| Crystal | Space group | Case | Functional | Remark | Result |
|---|---|---|---|---|---|
| β-BaZn$_{2}$As$_{2}$ | - | neutral missing arsenic atom (V$_{\mathrm{As}}$), 25-atom cell | PBE | doubtful | density of states within about 0.4 eV of the Fermi level 0.157 states/eV per atom |
| PbGe7 | P3m1 | neutral F interstitial, 32-atom cell | LDA | - | density of states within about 0.4 eV of the Fermi level 0.153 states/eV per atom |
| Zr$_{2}$CN | #123 | - | PBEsol | - | density of states within about 0.4 eV of the Fermi level 0.264 states/eV per atom |
| Au$_{5}$InSn$_{6}$ | #12 | - | SCAN | - | density of states within about 0.4 eV of the Fermi level 0.375 states/eV per atom |
| Ti$_{3}$MoAl$_{8}$ | #38 | neutral titanium-on-aluminum antisite (Ti$_{\mathrm{Al}}$) (next to 8 Al, 2 Mo and 2 Ti), 36-atom cell | r²SCAN | - | density of states within about 0.4 eV of the Fermi level 0.502 states/eV per atom |
| rutile-type iridium oxide | - | substitutional aluminum on the iridium site (Al$_{\mathrm{Ir}}$), 1 in 8 | r2SCAN+rVV10 | - | density of states within about 0.4 eV of the Fermi level 0.455 states/eV per atom |
| Ti$_{3}$Co$_{2}$NiSi$_{3}$ | #38 | substitutional indium on the silicon site (In$_{\mathrm{Si}}$) (next to 4 Co, 2 Ni and 3 Ti), 16.7% In | SCAN | - | density of states within about 0.4 eV of the Fermi level 0.631 states/eV per atom |
| Pt$_{2}$CuAl | #123 | - | PBE | - | density of states within about 0.4 eV of the Fermi level 0.219 states/eV per atom |
| BeTiNi2 | P4/mmm | - | PBEsol | - | density of states within about 0.4 eV of the Fermi level 0.693 states/eV per atom; shear modulus (Hill average) 78.74 GPa; Young's modulus (Hill average) 206.6 GPa; elastic constant C11 252.4 GPa; elastic constant C12 132.5 GPa; elastic constant C13 149.8 GPa |
| VNbC$_{2}$ | #166 | - | PBEsol | - | density of states within about 0.4 eV of the Fermi level 0.443 states/eV per atom |
| MnFeNi | #156 | neutral missing nickel atom (V$_{\mathrm{Ni}}$), 27-atom cell | PBEsol | doubtful: the cells may be in different spin or electronic states, so their differences needn't come from the stated change | density of states within about 0.4 eV of the Fermi level 1.394 states/eV per atom |
| SnGe6C | P3m1 | Sb substituting for Sn, 1 in 4 | r2SCAN+D3(BJ) | - | density of states within about 0.4 eV of the Fermi level 0.102 states/eV per atom |